r²SCAN+D3(BJ) gives HfSnSe2Te2 (Pm, No. 6) (-1.2% equibiaxial strain in (100)) an a of 6.671 angstrom, a b of 3.785 angstrom, a lattice constant c of 6.901 angstrom, a crystallographic density Dx of 6.771 g/cc, a mean distance to the closest neighbouring atom of 2.723 angstrom and a shortest bond length from Te to its first coordination sphere of 2.881 angstrom.
DFT (PBE) gives a sheet of Ge2PBr (+1.2% uniaxial strain along a shortest lattice vector) an a of 3.826 angstrom, a b of 4.593 angstrom, a mean distance to the closest neighbouring atom of 2.505 angstrom, a distance between the outermost atomic planes of 8.624 angstrom, a shortest bond length from P to its first coordination sphere of 2.422 angstrom and a maximum first-shell bond length around phosphorus of 2.490 angstrom.